First-principles data

hybrid DFT (HSE06) run on Np2ZrS6 (space group C2/m, no. 12) finished: computed minimum vertical gap between the valence and conduction bands = 1.90 eV
hybrid DFT (HSE06) run on K3Y2InS6 (space group C2/m, no. 12) finished: computed minimum vertical gap between the valence and conduction bands = 3.20 eV, computed electronic band gap Eg with SOC included = 2.96 eV
DFT (r2SCAN) run on KSrVO4 (potassium strontium orthovanadate) (space group P212121, no. 19) finished: computed minimum vertical gap between the valence and conduction bands = 4.27 eV
hybrid DFT (HSE06) run on C13H12BrN3O4 (space group Cc, no. 9) finished: computed minimum vertical gap between the valence and conduction bands = 3.67 eV, computed electronic band gap Eg with SOC included = 3.65 eV
hybrid DFT (HSE06) run on C16H20S2 (space group C2221, no. 20) finished: computed minimum vertical gap between the valence and conduction bands = 2.76 eV, computed electronic band gap Eg with SOC included = 2.76 eV
r2SCAN+U run on CsBaCoF6 (space group Imma, no. 74) finished: computed minimum vertical gap between the valence and conduction bands = 2.39 eV
DFT (r2SCAN) run on Ca2NiC4 (space group Ibam, no. 72) finished: computed minimum vertical gap between the valence and conduction bands = 0.14 eV
hybrid DFT (HSE06) run on LiAg2RhBr6 (space group R3, no. 146) finished: computed minimum vertical gap between the valence and conduction bands = 2.33 eV, computed electronic band gap Eg with SOC included = 2.26 eV
r2SCAN+rVV10 run on K3TaPo2Se2 (space group Fmm2) finished: computed minimum vertical gap between the valence and conduction bands = 1.53 eV, computed electronic band gap Eg with SOC included = 1.21 eV
hybrid DFT (HSE06) run on Na2ZnPtO4 (space group P2/m) finished: computed minimum vertical gap between the valence and conduction bands = 3.08 eV, computed electronic band gap Eg with SOC included = 2.71 eV, computed lowest direct bandgap including spin-orbit interaction = 3.10 eV
r2SCAN+rVV10 run on C14H28N12O10 (space group P-1) finished: computed minimum vertical gap between the valence and conduction bands = 4.74 eV
hybrid DFT (HSE06) run on LaAg(SeO4)2 (space group P-3m1, no. 164) finished: computed minimum vertical gap between the valence and conduction bands = 4.62 eV, computed electronic band gap Eg with SOC included = 4.55 eV
hybrid DFT (HSE06) run on Sr3TeO6 (tristrontium tellurate) (space group P21/c, no. 14) finished: computed minimum vertical gap between the valence and conduction bands = 5.33 eV, computed electronic band gap Eg with SOC included = 5.15 eV, computed lowest direct bandgap including spin-orbit interaction = 5.34 eV
hybrid DFT (HSE06) run on Na2Ga2Te3 (space group C2/m) finished: computed minimum vertical gap between the valence and conduction bands = 1.91 eV, computed electronic band gap Eg with SOC included = 1.79 eV, computed lowest direct bandgap including spin-orbit interaction = 1.79 eV
hybrid DFT (HSE06) run on CsNa2LiH4 (space group Cmcm, no. 63) finished: computed minimum vertical gap between the valence and conduction bands = 4.20 eV, computed electronic band gap Eg with SOC included = 4.17 eV
hybrid DFT (HSE06) run on TlPuVO6 (space group C2, no. 5) finished: computed minimum vertical gap between the valence and conduction bands = 2.74 eV
r2SCAN+U run on Ba2PaWO6 (space group Fm-3m) finished: computed minimum vertical gap between the valence and conduction bands = 1.29 eV, computed electronic band gap Eg with SOC included = 1.26 eV
hybrid DFT (HSE06) run on monoclinic sodium manganese(III) oxide finished: computed minimum vertical gap between the valence and conduction bands = 3.68 eV
hybrid DFT (HSE06) run on Cs3NaOs2O8 (space group P-3m1) finished: computed minimum vertical gap between the valence and conduction bands = 2.52 eV
hybrid DFT (HSE06) run on Cs2TaBr2Cl4 (space group I4/mmm, no. 139) finished: computed minimum vertical gap between the valence and conduction bands = 1.19 eV
hybrid DFT (HSE06) run on FeTi2O5 (ferrous dititanate) (space group C2/c, no. 15) finished: computed minimum vertical gap between the valence and conduction bands = 2.04 eV
hybrid DFT (HSE06) run on TlPbDyBr6 (space group P-31c, no. 163) (remark: 4f levels left out) finished: computed minimum vertical gap between the valence and conduction bands = 4.34 eV
DFT (r2SCAN) run on RbCdClF2 (space group P4mm) finished: computed minimum vertical gap between the valence and conduction bands = 4.05 eV
hybrid DFT (HSE06) run on CaLa4Si3O13 (space group P63, no. 173) finished: computed minimum vertical gap between the valence and conduction bands = 6.49 eV, computed electronic band gap Eg with SOC included = 6.48 eV
r2SCAN+rVV10 run on C7H10N2O2 (space group P-1, no. 2) finished: computed minimum vertical gap between the valence and conduction bands = 4.79 eV
hybrid DFT (HSE06) run on TlCdFe2Br8 (space group P1, no. 1) finished: computed minimum vertical gap between the valence and conduction bands = 1.75 eV, computed electronic band gap Eg with SOC included = 1.75 eV
hybrid DFT (HSE06) run on Li4InOsO6 (space group C2, no. 5) finished: computed minimum vertical gap between the valence and conduction bands = 2.77 eV
DFT (r2SCAN) run on LaMnN3 (space group C2/m) finished: computed minimum vertical gap between the valence and conduction bands = 1.16 eV
hybrid DFT (HSE06) run on CsRb2SiF7 (space group P4/mbm) finished: computed minimum vertical gap between the valence and conduction bands = 7.80 eV, computed electronic band gap Eg with SOC included = 7.79 eV
hybrid DFT (HSE06) run on Ga3Am(BO3)4 (space group C2, no. 5) finished: computed minimum vertical gap between the valence and conduction bands = 3.60 eV
hybrid DFT (HSE06) run on BaMnH9 (space group P63/mmc, no. 194) finished: computed minimum vertical gap between the valence and conduction bands = 4.57 eV, computed electronic band gap Eg with SOC included = 4.32 eV
hybrid DFT (HSE06) run on PbFe(BO3)2 (space group R-3, no. 148) finished: computed minimum vertical gap between the valence and conduction bands = 1.91 eV